Simulation summary

Q: What does DFT-PBEsol give for Fe2Zn3Ge (P6_3/mmc, No. 194)?
A: The D(E) averaged from about 0.4 eV below to about 0.4 eV above EF is 0.584 states/eV per atom, the DOS spin polarization near EF is -65.02 % and the maximum local spin moment is 2.491 μB.

Task: estimate the DFT-r2SCAN result for silicon ditelluride (Pa-3, No. 205) (+1.6% axial strain in the [111] direction).
Answer: D(E) averaged from about 0.4 eV below to about 0.4 eV above EF 0.564 states/eV per atom, strain energy 1.388 meV atom⁻¹ and σ (uniaxial, tension positive) 1.005 GPa

Task: estimate the DFT-r2SCAN result for Ni2SnSb (Amm2) (remark: doubtful).
Answer: D(E) averaged from about 0.4 eV below to about 0.4 eV above EF 0.452 states/eV per atom

Task: estimate the LAK result for TaVSi6C8 (Pm, No. 6) (+1.5% axial strain in the [100] direction).
Answer: D(E) averaged from about 0.4 eV below to about 0.4 eV above EF 0.171 states/eV per atom, DOS spin polarization near EF 10.81 % and maximum local spin moment 0.955 μB

Q: What does DFT-PBEsol give for FeIr3 (Pm-3m, No. 221) (+0.75% biaxial strain parallel to (111))?
A: The D(E) averaged from about 0.4 eV below to about 0.4 eV above EF is 1.113 states/eV per atom, the maximum local spin moment is 2.325 μB, the strain energy is 3.217 meV atom⁻¹ and the half-trace of the in-plane stress tensor (compression negative) is 5.098 GPa.

Q: What does r2SCAN+D3(BJ) give for C9H7Sb3 (P-1, No. 2)?
A: The D(E) averaged from about 0.4 eV below to about 0.4 eV above EF is 0.068 states/eV per atom.

Task: estimate the DFT-r2SCAN result for IrGa2O6 (Pnnm, No. 58) (+1% axial strain in the [100] direction).
Answer: D(E) averaged from about 0.4 eV below to about 0.4 eV above EF 0.456 states/eV per atom, strain energy 0.190 meV atom⁻¹ and σ (uniaxial, tension positive) 0.905 GPa

Task: estimate the DFT-PBEsol result for Rb2VCl2Br4 (I4/mmm, No. 139) (ferromagnetic alignment).
Answer: D(E) averaged from about 0.4 eV below to about 0.4 eV above EF 0.437 states/eV per atom, DOS spin polarization near EF 98.23 % and maximum local spin moment 1.048 μB